Calculated properties

When a Ga atom (bonded to 4 O at 1.82 to 1.86 Å) in amorphous form of InGaZnO$_{4}$ (pristine, quenched model 5) is calculated with r2SCAN meta-GGA (remark: such values missed their lab check; a learned potential made the glass), the quadrupole interaction constant C_Q of the ⁷¹Ga nucleus is 10.6 MHz and the asymmetry parameter η of the electric field gradient tensor is 0.50.